Calculated properties

| crystal | system | functional | remark | d_min(Cl_ads–Cu_surf) [Å] | maximum bond length r_max(Cl–Cu_surf) [Å] | z coordinate relative to the highest non-hydrogen atom of the slab without adsorbate [Å] |
|---|---|---|---|---|---|---|
| bare Cu(111) surface | Cl atom (bonded to 3 Cu of the surface) of reacted SiCl2 (split into ClSi (on Cu) and Cl (on Cu)), coverage 1.14 per nm² | r2SCAN+rVV10 | other products may be lower | 2.35 | 2.37 | 1.9 |